Simulation summary

crystal & space group & functional & DMC correction to E$_{coh}$ [eV atom⁻¹] \\
\hline
sodalite-type Al$_6$Ca$_4$O$_{12}$Te & - & diffusion Monte Carlo on cohesion (with LDA's fixed nodes, against r²SCAN) & -0.05 \\
B$_3$H$_8$Na & Pmn2$_1$ & diffusion Monte Carlo on cohesion (with LDA's fixed nodes, against r²SCAN+rVV10) & -0.05 \\
YScSi2O7 & C2 & diffusion Monte Carlo on cohesion (with LDA's fixed nodes, against r²SCAN) & 0.01 \\
B$_5$O$_9$Y & P2$_1$/c & diffusion Monte Carlo on cohesion (with LDA's fixed nodes, against r²SCAN) & -0.07 \\
BaO$_4$SiSr & P2$_1$/m & diffusion Monte Carlo on cohesion (with LDA's fixed nodes, against r²SCAN) & -0.08 \\
wurtzite MgTe & - & diffusion Monte Carlo on cohesion (with LDA's fixed nodes, against r²SCAN) & 0.04 \\
Al$_4$B$_6$O$_{15}$ & R3 & diffusion Monte Carlo on cohesion (with LDA's fixed nodes, against r²SCAN) & -0.02 \\
NaBO2 & R-3c & diffusion Monte Carlo on cohesion (with LDA's fixed nodes, against r²SCAN) & -0.02 \\
CaMg$_3$O$_4$ & Cmmm & diffusion Monte Carlo on cohesion (with LDA's fixed nodes, against r²SCAN) & -0.12 \\
anticotunnite Li$_2$O & - & diffusion Monte Carlo on cohesion (with LDA's fixed nodes, against r²SCAN) & 0.04 \\
BaMg$_2$Se$_3$ & Immm & diffusion Monte Carlo on cohesion (with LDA's fixed nodes, against r²SCAN+rVV10) & -0.15 \\
BeMgTe$_2$ & I-42d & diffusion Monte Carlo on cohesion (with LDA's fixed nodes, against r²SCAN+rVV10) & -0.18 \\
CaCl$_2$F$_2$Sr & P4/nmm & diffusion Monte Carlo on cohesion (with LDA's fixed nodes, against r²SCAN+rVV10) & -0.19 \\
rock-salt NaCl & Fm-3m & diffusion Monte Carlo on cohesion (with LDA's fixed nodes, against r²SCAN) & 0.05 \\
AsCsO$_6$Te & P312 & diffusion Monte Carlo on cohesion (with LDA's fixed nodes, against r²SCAN) & -0.11 \\
cubic CaF$_2$ & - & diffusion Monte Carlo on cohesion (with LDA's fixed nodes, against r²SCAN) & -0.03 \\
F$_7$Li$_4$Sc & F-43m & diffusion Monte Carlo on cohesion (with LDA's fixed nodes, against r²SCAN) & 0.05 \\
Ba2TeCl2 & P-3m1 & diffusion Monte Carlo on cohesion (with LDA's fixed nodes, against r²SCAN) & 0.07 \\
H$_2$LiPSe$_2$ & C2/m & diffusion Monte Carlo on cohesion (with LDA's fixed nodes, against r²SCAN) & 0.02 \\
C$_2$N$_2$S$_2$Sr & C2/c & diffusion Monte Carlo on cohesion (with LDA's fixed nodes, against r²SCAN+rVV10) & -0.13 \\
LiC$_5$H$_3$O$_4$N$_2$·H$_2$O & P1 & diffusion Monte Carlo on cohesion (with LDA's fixed nodes, against r²SCAN) & -0.03 \\
CsO$_2$Sb & C2/c & diffusion Monte Carlo on cohesion (with LDA's fixed nodes, against r²SCAN) & 0.03 \\
thortveitite (O$_7$Sc$_2$Si$_2$) & - & diffusion Monte Carlo on cohesion (with LDA's fixed nodes, against r²SCAN) & -0.01 \\
Sr2SiO3Cl2 & I4/m & diffusion Monte Carlo on cohesion (with LDA's fixed nodes, against r²SCAN) & -0.06 \\